Within ωB97M-V without VV10//ωB97X-D3(BJ), gaseous RhCp(C4H6) (name: (butadiene)(cyclopentadienyl)rhodium) is found to have a molecular dipole moment of 0.81 D. Within rev-vdW-DF2, CHNH2 adsorbed on Si-terminated C49-TiSi2(021) (axes a < c < b) is found to have a shortest C–Si bond length between adsorbate and surface of 1.82 Å, a shortest C–Ti bond length between adsorbate and surface of 2.30 Å, a shortest N–Ti bond length between adsorbate and surface of 2.28 Å, a C–H bond distance in the adsorbate of 1.09 Å, a C–N bond distance in the adsorbate of 1.39 Å and a longest nitrogen-hydrogen bond length in the adsorbate of 1.03 Å. An O atom (bonded to 1 In and 2 Ga at 1.85 to 2.09 Å) (the higher in coupling of 2 such) in amorphous In-Ga oxide (In:Ga = 1:1) (defect-free, quenched sample 4) was studied in LAK on r2SCAN geometries (remark: such values missed their lab check; a learned potential made the glass), where its NQCC C_Q for ¹⁷O equals 4.61 MHz. Within PBE0-D3(BJ)//ωB97X-D3(BJ), the gas-phase dissociative electron attachment e⁻ + SnMe2(OH) → SnMe2 + OH⁻ (remark: not checked against measurements) is found to have an E_th (thermochemical, 0 K) of 1.23 eV.